First-principles data

We ran HSE06-D3(BJ)//r²SCAN+rVV10 on the reaction O-H* + O-Ga(OH)2* → (O)2Ga(OH)* + H2O (condensation; following O-H* + GaMe3 → O-GaMe2* + CH4 and then O-GaMe2* + H2O → O-GaMe(OH)* + CH4 and then O-GaMe(OH)* + H2O → O-Ga(OH)2* + CH4; the grafted Ga is bonded to one O and one OH of the surface) on β-Ga<sub>2</sub>O<sub>3</sub>(010), hydroxylated, terminal OH 5.8 nm⁻², bridging OH 5.8 nm⁻² (surface supercell of 1.37 nm²) (remark: not checked against measurements) and found that its reaction energy (to the separated products, at the best site found) is 1.07 eV. We ran PBE0-D3(BJ) on r²SCAN+rVV10 geometries on the reaction B-N + HCl → B-Cl + H-N of one molecule with one B-N bond in amorphous BN with sp² bonding (one bond selected for low product energy, r = 1.51 Å, CN(attacked B) = 3 N, CN(leaving N) = 3 B, angles to the bond at the leaving atom 105° and 135°) (remark: the same calculation in r2SCAN+rVV10 missed its lab check on reaction energies; the glass is a bond-switching model; the molecule splits at another bond first) and found that its reaction energy (from the free gas and the empty glass, negative if favourable) is -2.64 eV. We ran HSE06-D3(BJ)//r²SCAN+rVV10 on the reaction PH2C(CH3)3(g) → PHC(CH3)3* + H* (dissociative adsorption) at facing atoms of two dimer rows (bare Si and bare Si) on clean Si(001)-2×1 (2.36 nm² cell) (remark: not checked against measurements; a state with two lone dangling bonds may have a lower, spin-polarized form) and found that its reaction energy (from the separated reactants to the product) is -2.31 eV. We ran RPBE//r²SCAN+rVV10 on the etch step COF2(g) → COF (on 1 Al and 1 O) + F (on 1 Al), with the surface's O-Al parted (COF2 breaking its C-F bond) on bare amorphous Al2O3 (1.11 nm² cell) (remark: not checked against measurements; one patch of a glass that a learned potential made) and found that its reaction energy (from the separated reactants to the product) is -1.00 eV. When the reaction ZrBr4* + AlI3* → AlBrI3* + ZrBr3* on Al-terminated D023-ZrAl3(110) is calculated with rev-vdW-DF2 (remark: this method puts whole depositions too far uphill), the reaction energy (each species adsorbed separately) is 1.53 eV. We ran optB88-vdW//rev-vdW-DF2 on the dissociation of adsorbed CH<sub>3</sub>CH<sub>2</sub>I into adsorbed CH<sub>3</sub>CHI and H on I-precovered Rh(111) (5.0 I atoms per nm²) (A = 1.01 nm²) (remark: not checked against measurements) and found that its reaction energy (each species adsorbed separately) is 0.35 eV. We ran RPBE//rev-vdW-DF2 on the reaction Al(C<sub>2</sub>H<sub>5</sub>)<sub>2</sub>* + CuCl* → Al(C<sub>2</sub>H<sub>5</sub>)<sub>2</sub>Cl* + Cu* on Al/Cu-terminated η2-CuAl(001) (axes b < c < a) (remark: this method puts whole depositions too far uphill) and found that its reaction energy (each species adsorbed separately) is 0.05 eV. We ran RPBE//rev-vdW-DF2 on the step with initial state cyclo[C(CH)CHCHCHCH]* and final state CHCHCHCHCCH* on Ir (100) (remark: not checked against measurements) and found that its reaction energy (each species adsorbed separately) is -0.37 eV. We ran HSE06-D3(BJ)//r²SCAN+rVV10 on the reaction H* + H* → H2(g) (recombinative desorption) at two bonded surface atoms (In-H and N-H) on otherwise clean InN(11-20) surface (surface supercell of 1.40 nm²) (remark: not checked against measurements) and found that its reaction energy (to the separated products) is 1.52 eV, its reaction energy (to the adsorbed products, before desorption) is 1.37 eV and its desorption energy of the gaseous product is 0.15 eV. When the reaction H* + H* → H2(g) (recombinative desorption) at two top atoms that face each other across a trough (Ge-H and Sn-H) on hydrogen-terminated Ge(110) surface (surface supercell of 1.36 nm²) is calculated with HSE06-D3(BJ)//r²SCAN+rVV10 with a ωB97M-V cluster correction (remark: not checked against measurements), the reaction energy (to the separated products) is 1.83 eV, the reaction energy (to the adsorbed products, before desorption) is 1.69 eV and the desorption energy of the gaseous product is 0.14 eV. When CH<sub>3</sub>C(a) → CH<sub>2</sub>C(a) + H(a) on CoSi<sub>2</sub>(110)-Co/Si is calculated with RPBE//rev-vdW-DF2 (remark: not checked against measurements), the reaction energy (each species adsorbed separately) is 0.72 eV. We ran HSE06-D3(BJ)//r²SCAN+rVV10 on the etch step (*P)2(*PCl)GaCl → the surface without it + GaCl(g) (GaCl leaving; once the site has reacted with 1 Cl2) on GaP (110) surface, no adsorbates (cell area 1.25 nm²) (remark: not checked against measurements; it's only for a move to another site) and found that its reaction energy (to the adsorbed products, before desorption) is 1.99 eV.